First-principles data

Compound	Symmetry	Case	Functional	Result
Mg2SnGeO6	R3	+1.5% shear strain between [0001] and [11-20]	PBE	energy relative to the unstrained structure 0.504 meV/atom; τ 1.003 GPa
In2Ga2N3As	#160	-	PET-OMat-S (machine-learned potential)	elastic stiffness coefficient c11 156.0 GPa; elastic stiffness coefficient c12 69.59 GPa; elastic stiffness coefficient c13 24.57 GPa; elastic stiffness coefficient c33 94.24 GPa; elastic stiffness coefficient c44 -12.08 GPa
NaSr3BiO6	R-3c	-	PBE	electron effective mass m* 0.45 m₀
Sn4PbGe5	#160	-	GFN1-xTB (tight binding)	frequency of the lowest Γ-point optical mode (negative values denote imaginary frequencies) 20.38 cm⁻¹
ZrTaSi2	P21/m	-2.4% uniaxial strain along [001]	PBEsol	a-axis length 5.151 angstrom; lattice constant b 3.807 angstrom; c 6.494 angstrom; density ρ 8.567 g/cm3; average distance from each atom to its closest neighbor 2.541 angstrom; shortest Ta–neighbor distance in the first coordination shell 2.620 angstrom
half-Heusler TiCoSb	F-43m	+1.2% uniaxial strain along [110]	PBEsol	average volume per atom 16.5 Å³ per atom
rhombohedral Sb	R-3m	+2.25% shear strain between [0001] and [1-100]	PBEsol	average distance from each atom to its closest neighbor 2.922 angstrom; shortest Sb–neighbor distance in the first coordination shell 2.922 angstrom; longest Sb bond length in the first coordination shell 3.362 angstrom
MnFe2CoPt2	#10	-	PET-OMat-S (machine-learned potential)	average volume per atom 13.5 Å³ per atom